Simulation summary

wurtzite ZnO in P6_3mc, No. 186, As_O, charge 0, spin 1/2, about Cs symmetry, nucleus: Zn with 3 O at 1.95 to 1.97 Å and 1 As at 2.33 Å, 2.33 Å from the atom with the most spin
functional: PBEsol on HSE06 geometries
remark: the isotropic part lacks core polarization
isotropic part of the zinc-67 hyperfine coupling: 3.29 MHz
⁶⁷Zn dipolar hyperfine coupling T (A∥ = a_iso + 2T): 3.94 MHz

InGaZnO4 in P2/m, No. 10, (F_i + Si_Ga) complex, Ga and Zn ordered in rows, charge +1, spin 1/2, about C1 symmetry, nucleus: Zn with 5 O at 1.95 to 2.17 Å, 2.0 Å from the atom with the most spin
functional: hybrid DFT (HSE06)
remark: a lower, rearranged state exists; the isotropic part lacks core polarization
isotropic part of the zinc-67 hyperfine coupling: -23.8 MHz
⁶⁷Zn dipolar hyperfine coupling T (A∥ = a_iso + 2T): 0.88 MHz